Computed values

rhombohedral Sc2SnSb (R-3m), same cell size and shape as Sc2SnAs
functional: hybrid DFT (HSE06)
D(E) averaged from about 0.2 eV below to about 0.2 eV above EF: 0.276 states/eV per atom
mean magnitude of the group velocity on the Fermi surface: 7.520 10⁵ m/s

triclinic Bi2In2S3O3 (P1)
functional: r2SCAN+D3(BJ)
hole effective mass (harmonic mean over directions): 1.186 m_0

NbAl (P21/m)
functional: DFT (PBEsol)
remark: without LO-TO splitting
ω_max(Γ): 344 cm-1

trigonal GaGeP (P3m1)
functional: MS-PBEl
cell volume per atom: 21.5 Å3/atom

hexagonal CsZnAs (P-6m2)
functional: PET-OMat-S+D3(BJ) (machine-learned potential)
single-crystal elastic constant C44: 11.99 GPa
Poisson's ratio (Voigt–Reuss–Hill average): 0.249
speed of sound (longitudinal, polycrystalline): 3.394 km/s
aggregate shear-wave velocity VS: 1.961 km/s
θD^el: 207.5 K

tetragonal LiSr2AuO4 (P4/mmm)
functional: DFT (PBEsol)
remark: without LO-TO splitting
ω_max(Γ): 626 cm-1

PbS2 (I4/mcm)
functional: PET-OMAD-S (machine-learned potential)
cell volume per atom: 23.0 Å3/atom

monoclinic CsKLi2ZrSe4 (P2), -1% [100] uniaxial strain
functional: DD-PBE0
calculated E_gap: 4.14 eV

tetragonal AuCuIn2Te4 (I-4)
functional: PET-OMAD-S (machine-learned potential)
remark: without LO-TO splitting
ω_max(Γ): 174 cm-1

YCu4Zn2 (I4/mmm)
functional: DFT-LDA
lowest optical phonon frequency at Γ (imaginary shown as negative): 118.9 cm-1

monoclinic Pb5HgTe6 (C2/m)
functional: SCAN+rVV10
formation enthalpy: -0.29 eV atom⁻¹

tetragonal Ti4TaCo3 (P4/mmm)
functional: DFT (PBEsol)
cell volume per atom: 13.7 Å3/atom